Calculated properties

formula, space group, system, method, defect formation enthalpy ΔH_f [eV]
Nb6FeRh, #200, "neutral missing rhodium atom, rhodium-rich environment", r2SCAN, 4.87